Simulation summary

formula & system & theory & remark & shortest adsorbate–surface C–Ta distance (C of the adsorbate, Ta of the surface) [angstrom] & shortest adsorbate–surface Mo–Ta distance (Mo of the adsorbate, Ta of the surface) [angstrom] & shortest adsorbate–surface O–Ta distance (O of the adsorbate, Ta of the surface) [angstrom] & relative lengthening of the molecule's most elongated C-O bond upon adsorption [%] & Q_Bader(adsorbate) [e] \\
\hline
bare Ta(110) & Mo(CO)6 adsorbed, 1.23 nm² cell & r2SCAN+rVV10 & a bond of the adsorbed molecule is much longer than in the gas & 2.07 & 2.81 & 2.18 & 22 & -4.81 \\